When a neutral magnesium vacancy (site 1 of 3) in tetragonal Mg₅Ag₄Cu in P4/mmm (supercell size: 40 atoms) is calculated with r²SCAN, the mean radial shift ⟨Δr⟩ of the defect's first neighbours (negative if inward) is -0.173 Å and the max. displacement of host atoms is 0.173 Å. When a neutral arsenic vacancy (site 1 of 2) in rhombohedral B₄PAs₂Sb in R3m (supercell size: 32 atoms) is calculated with r²SCAN (remark: doubtful: the cell, or its vacuum, may be too small for this result), the mean radial shift ⟨Δr⟩ of the defect's first neighbours (negative if inward) is 0.692 Å and the max. displacement of host atoms is 0.888 Å. We ran r²SCAN on a neutral phosphorus-on-zinc antisite in hexagonal Ca₂AgZn₂P₃ in P6₃/mmc (supercell size: 48 atoms) and found that its mean radial shift ⟨Δr⟩ of the defect's first neighbours (negative if inward) is 0.094 Å and its max. displacement of host atoms is 0.150 Å. When a neutral zinc-on-magnesium antisite (site 2 of 2) in rhombohedral Mg₂Cd₂Zn₃O₇ in R3m (supercell size: 42 atoms) is calculated with r²SCAN, the mean radial shift ⟨Δr⟩ of the defect's first neighbours (negative if inward) is 0.009 Å and the max. displacement of host atoms is 0.015 Å. We ran r²SCAN on a neutral tin vacancy (6-fold site) in rhombohedral Pd₂AuSn₄ in R-3m (supercell size: 28 atoms) and found that its mean radial shift ⟨Δr⟩ of the defect's first neighbours (negative if inward) is 0.077 Å and its max. displacement of host atoms is 0.143 Å. When a neutral S vacancy (site 2 of 3) in TaSnS3Se in P3m1 (24-atom cell) is calculated with r2SCAN+D3(BJ), the mean radial shift ⟨Δr⟩ of the defect's first neighbours (negative if inward) is -0.099 Å and the max. displacement of host atoms is 1.144 Å. When a neutral Nb vacancy (site 2 of 2) in Nb2WSe2Te4 in P3m1 (36-atom cell) is calculated with r2SCAN+rVV10, the mean radial shift ⟨Δr⟩ of the defect's first neighbours (negative if inward) is 0.012 Å and the max. displacement of host atoms is 0.103 Å. We ran r²SCAN on a neutral Ga-on-Al antisite in Ga3AlNP3 in P3m1 (32-atom cell) and found that its mean radial shift ⟨Δr⟩ of the defect's first neighbours (negative if inward) is 0.000 Å and its max. displacement of host atoms is 0.004 Å. We ran r²SCAN on a neutral zirconium vacancy in monoclinic Hf₃ZrN₂ in C2/m (supercell size: 36 atoms) and found that its mean radial shift ⟨Δr⟩ of the defect's first neighbours (negative if inward) is 0.103 Å and its max. displacement of host atoms is 0.106 Å. We ran r²SCAN on a neutral antimony vacancy (next to 1 Ga and 3 In) in rhombohedral In₄GaAl₃Sb₈ in R3m (supercell size: 32 atoms) and found that its mean radial shift ⟨Δr⟩ of the defect's first neighbours (negative if inward) is -0.201 Å and its max. displacement of host atoms is 0.358 Å. When a neutral potassium vacancy in rhombohedral Cs₂K₂HgAs₂ in R-3m (supercell size: 28 atoms) is calculated with r²SCAN, the mean radial shift ⟨Δr⟩ of the defect's first neighbours (negative if inward) is -0.046 Å and the max. displacement of host atoms is 0.307 Å. We ran r²SCAN on a neutral arsenic vacancy (next to 6 Ca and 3 Cu) in trigonal CaCuAs in P31m (supercell size: 27 atoms) and found that its mean radial shift ⟨Δr⟩ of the defect's first neighbours (negative if inward) is 0.018 Å and its max. displacement of host atoms is 0.240 Å.